{"formula": "Hf5ZrO3", "sg": "P31m", "xc": "PBEsol", "DOS within ~0.2 eV of EF [states/eV per atom]": 0.263, "G_Hill [GPa]": 106.7, "Hill-averaged Young's modulus [GPa]": 268.7, "elastic stiffness c11 [GPa]": 333.3, "elastic stiffness c12 [GPa]": 103.1, "elastic stiffness c13 [GPa]": 122.0}
{"formula": "Ca2HfVN4", "sg": "P2/m", "xc": "r²SCAN+rVV10", "remark": "doubtful: a missing or small moment may come from starting with too little spin, or none", "DOS within ~0.2 eV of EF [states/eV per atom]": 0.386}
{"formula": "AuIn5", "sg": "P4/mmm", "xc": "MS2", "DOS within ~0.2 eV of EF [states/eV per atom]": 0.470}
{"formula": "Ni4InAl3", "sg": "P4/mmm", "xc": "r²SCAN", "DOS within ~0.2 eV of EF [states/eV per atom]": 0.401}
{"formula": "Nb2W5", "sg": "R-3m", "xc": "AM05", "DOS within ~0.2 eV of EF [states/eV per atom]": 0.387}
{"formula": "MgHfPtZn", "sg": "F-43m", "case": "ε_biax = -0.75% in the (001) plane", "xc": "rSCAN", "DOS within ~0.2 eV of EF [states/eV per atom]": 0.428, "mean magnitude of the group velocity on the Fermi surface [10⁵ m/s]": 4.546}
{"formula": "Ta3Mo5", "sg": "Cmmm", "xc": "PBEsol", "DOS within ~0.2 eV of EF [states/eV per atom]": 0.514, "G_Hill [GPa]": 108.9, "Hill-averaged Young's modulus [GPa]": 286.1, "Poisson's ratio (Voigt–Reuss–Hill average)": 0.313, "longitudinal sound velocity vl (polycrystalline) [km/s]": 5.509, "S-wave velocity of the polycrystalline material [km/s]": 2.872}
{"formula": "In2Te", "sg": "R-3m", "case": "at a pressure of 2 GPa", "xc": "r²SCAN+SOC", "DOS within ~0.2 eV of EF [states/eV per atom]": 0.332}
{"formula": "Pt3IrSi2", "sg": "P-4m2", "xc": "HSE06", "DOS within ~0.2 eV of EF [states/eV per atom]": 0.113, "G_Hill [GPa]": 100.3, "Hill-averaged Young's modulus [GPa]": 265.3, "Poisson's ratio (Voigt–Reuss–Hill average)": 0.323, "longitudinal sound velocity vl (polycrystalline) [km/s]": 4.990, "S-wave velocity of the polycrystalline material [km/s]": 2.553}
{"formula": "Hf3W3Ge2Si", "sg": "P-62m", "xc": "LDA", "DOS within ~0.2 eV of EF [states/eV per atom]": 0.941}
{"formula": "PtRhAl2", "sg": "Fm-3m", "xc": "HSE06", "DOS within ~0.2 eV of EF [states/eV per atom]": 0.496, "mean magnitude of the group velocity on the Fermi surface [10⁵ m/s]": 6.630}
{"formula": "LiRh2Ge", "sg": "Fm-3m", "xc": "r²SCAN+rVV10", "DOS within ~0.2 eV of EF [states/eV per atom]": 0.244, "mean magnitude of the group velocity on the Fermi surface [10⁵ m/s]": 8.855, "direction-averaged Drude plasma frequency [eV]": 6.352, "⟨ρλ⟩ (orientational average) [10⁻¹⁶ Ω m²]": 10.99}